DFT results

Y4Zr3O12 in P1 by DFT (r2SCAN) -> RMS atomic displacement (O, a axis, 298 K) 0.075 Å, O rms displacement from equilibrium along b, ⟨u_b²⟩^(1/2), at 298 K 0.080 Å, r.m.s. amplitude of thermal vibration of O along the c-axis at T = 298 K 0.078 Å
Al(TeO₃)F in P2₁/c, monoclinic, electrons in the conduction band by HSE06+SOC -> peak τ-scaled power factor σS²/τ at room temperature 13 ×10¹⁰ W/(m K² s), peak τ-scaled power factor σS²/τ at 600 K 24 ×10¹⁰ W/(m K² s), peak τ-scaled power factor σS²/τ at 900 K 31 ×10¹⁰ W/(m K² s)
magnesium zirconium selenide (MgZrSe₃) in P2₁/m, monoclinic, 600 K by r2SCAN+rVV10 -> lattice thermal conductivity (κl) along [100] 0.86 W/(m·K), lattice thermal conductivity along the b axis 1.7 W/(m·K), LTC along the c-axis 1.2 W/(m·K)
GaAlN2 in P3m1 by DFT (r2SCAN) (remark: signs depend on the cell's orientation) -> piezoelectric coefficient d15 -2.9 pC/N, piezoelectric coefficient d22 0.2 pC/N, piezoelectric coefficient d31 -1.6 pC/N, piezoelectric coefficient d33 3.3 pC/N
1T-hafnium disulfide by r2SCAN+rVV10 -> temperature derivative of thermal pressure in the a direction at room temperature 1.7 MPa/K, thermal pressure slope ∂Pth/∂T along b at room temperature 1.7 MPa/K, compressive thermal stress along c per unit temperature rise in a fixed cell at room temperature 0.80 MPa/K
CaSeO3 in P21/c by DFT (r2SCAN) -> static dielectric constant ε0 8.8
tantalum sulfide (TaS₄) in C2/c, monoclinic by r2SCAN+rVV10 -> computed Eg (direct) 0.75 eV, computed energy gap including spin-orbit interaction 0.64 eV
calcium magnesium arsenide (CaMg₂As₂) in P-3m1, trigonal, Mg 2p XPS peak, reference: magnesium, in space group 194 by DFT (r2SCAN) -> binding energy EB (E_VBM = 0) 49.66 eV, core-level shift 0.16 eV, initial-state contribution to the core-level shift -0.73 eV, screening contribution to ΔEB 0.88 eV